Within r2SCAN, PdNiSi4 (R-3m) (remark: doubtful: it includes the strain energy of another functional's geometry) is found to have an enthalpy of formation of -0.22 eV/atom. Within PET-MAD-S 1.6 (machine-learned potential), AgAl (R-3m) (started as CuPt type) is found to have an enthalpy of formation of -0.04 eV/atom. Within MACE-MPA-0 (machine-learned potential), V2WC3 (I4/mmm) is found to have an enthalpy of formation of -0.27 eV/atom. Within PBE+U, Cs2Ag2CrO4 (C2/m) is found to have an enthalpy of formation of -1.12 eV/atom. Within PBEsol, RbLiClBr (R3m) is found to have an enthalpy of formation of -1.77 eV/atom. PtNi3Ge2Si2 (Pm) was studied in r2SCAN (remark: doubtful: it includes the strain energy of another functional's geometry), where its enthalpy of formation equals -0.42 eV/atom. V6Ni11B4C (C2/m) was studied in PBE, where its enthalpy of formation equals -0.27 eV/atom. SnGe3Se4 (Pm) was studied in r2SCAN (remark: doubtful: it includes the strain energy of another functional's geometry), where its enthalpy of formation equals -0.25 eV/atom.